Formula  Symmetry  Theory  Computed band gap [eV]
Cd4Mo  Im-3m, #229  TM  0.00